With r2SCAN, we obtain for Ti2Cr3Ge4 [Pnma] a ΔEf of -0.30 eV/atom.
Calculations on MgIrZn₂ [Fm-3m, No. 225] with r2SCAN yield a ΔEf of -0.30 eV/atom.
With the RPA on formation and cohesion (on r2SCAN's orbitals), we obtain for MgB₂C₂ [Pnnm, No. 58] an energy of formation from the elements within the RPA of -0.25 eV/atom and a RPA cohesive energy of 5.60 eV/atom.
With ab initio molecular dynamics (r2SCAN+rVV10, at a learned potential's melting point), we obtain for Mg4In14Sb17 [Cm] (temperature: melting, phases: both) (remark: with its light atoms made heavier) an atom-averaged self-diffusivity of the melt at the predicted melting point from first-principles molecular dynamics of 2.2 10⁻⁵ cm²/s.
With HSE06, we obtain for Ba₃Sr₆La₆Al₆Re₄O₃₅ [Immm, No. 71] a computed band gap of 2.80 eV.
Calculations on C2H4As4O4 [P21/m] with HSE06+D3 yield a ΔEf of -0.50 eV/atom.
With r2SCAN+rVV10, we obtain for BiRuF₇ [P2₁/c, No. 14] (remark: the magnetic order is undecided) a net spin moment of 0.00 μB/atom.
With r2SCAN+rVV10, we obtain for GaSi₂Sb [Pmm2, No. 25] a ΔEf of 0.03 eV/atom.